Computed values

[rev-vdW-DF2] cyclo[CCHCHCHCH]_ad → CHCHCHCHC_ad on the (111) surface of Pt: C–C distance at the transition state (breaking bond) = 2.04 angstrom, magnitude of the imaginary frequency at the transition state in the rigid-slab approximation = 495 cm-1, q_Bader(ads) at the TS = -0.09 e, zero-point energy contribution to the forward activation barrier = -0.07 eV
[rev-vdW-DF2] the reaction CCHCO* → CHC* + CO* on Ir(100): C–C distance at the transition state (breaking bond) = 1.69 angstrom, magnitude of the imaginary frequency at the transition state in the rigid-slab approximation = 365 cm-1, q_Bader(ads) at the TS = -0.49 e, zero-point energy contribution to the forward activation barrier = -0.05 eV